DFT results

[DFT (LDA)] D022 titanium trialuminide (No. 139) (remark: doubtful: it includes the strain energy of another functional's geometry): E_f = -0.42 eV per atom [observed: formation enthalpy -35 kcal/mol, or -0.379 eV/atom (298 K)]
[GFN1-xTB (tight binding)] NbW2MoS8 (No. 156), Bi replacing W (Bi_W) (site 1 of 2), 1 in 6: mean density of states in a window of roughly ±0.4 eV centred on E_F = 0.327 states/eV per atom